Q: What does DFT-r2SCAN give for the La-Al-Sn compound La2Al3Sn3 [Pmmm]?
A: The elastic stiffness constant C11 is 87.6 GPa, the elastic stiffness constant C12 is 41.2 GPa, the elastic stiffness constant C13 is 48.5 GPa, the elastic stiffness constant C22 is 90.6 GPa, the elastic stiffness constant C23 is 54.6 GPa and the elastic stiffness constant C33 is 65.0 GPa.